crystal  symmetry  system  method  remark  result
germanium (Ge)  Fd$\bar{3}$m, #227  in compression along [110], other stresses relaxed  r2SCAN  -  volume change (at 12% compressive strain) -7.3 %; volume change (at 14% compressive strain) -8.3 %; volume change (at 15% compressive strain) -8.5 %; volume change (at 15.5% compressive strain) -8.4 %; volume change (at 16% compressive strain) -7.8 %
rhodium (Rh)  -  substitutional aluminum dopant (Al$_\text{Rh}$)  PBEsol  this method missed its lab check  relaxation volume 0.0 Å³; slope of the formation energy with tensile biaxial strain in the (111) plane 0 meV/%; slope of the formation energy with tensile strain under uniaxial stress along [100] 0 meV/%
N$_{2}$* → 2 N* on Al/Sc-terminated Al$_{3}$Sc(111)  -  -  r2SCAN+rVV10//rev-vdW-DF2  not checked against measurements  reaction energy (each species adsorbed separately) -1.54 eV
alpha-quartz silica  -  hydrogen-germanium pair (H$_\text{i}$–Ge$_\text{Si}$), charge -1  r2SCAN  such values missed their lab check  initial-state Si 2p binding-energy shift from the perfect crystal (one atom 3.2 Å from the defect's centre, the higher in value of 2 sorts there) -1.24 eV; initial-state Si 2p binding-energy shift from the perfect crystal (one atom 3.3 Å from the defect's centre) -1.38 eV; initial-state O 1s binding-energy shift from the perfect crystal (one atom 3.5 Å from the defect's centre, the lower in value of 2 sorts there) -0.85 eV; initial-state O 1s binding-energy shift from the perfect crystal (one atom 3.5 Å from the defect's centre, the higher in value of 2 sorts there) -0.75 eV; initial-state O 1s binding-energy shift from the perfect crystal (one atom 3.7 Å from the defect's centre) -0.94 eV; initial-state O 1s binding-energy shift from the perfect crystal (one atom 3.8 Å from the defect's centre) -0.96 eV